{"formula": "α-cristobalite SiO2(101) with 4.9 single silanols per nm²", "case": "band of the Si-O stretch of OH bonded to Si (mixed with the motion of the slab's own bonds; the lower in wavenumber of 2 such; 2 modes per cell) at the reacting site after the step O-H* + SiMe3(NEt2) → O-SiMe2(NEt2)* + CH4, 1.6 nm² cell", "xc": "PBEsol", "remark": "not checked against measurements; the product may have lower forms; rough, from few k-points", "infrared intensity (per cell, summed over both in-plane directions) [km/mol]": 280}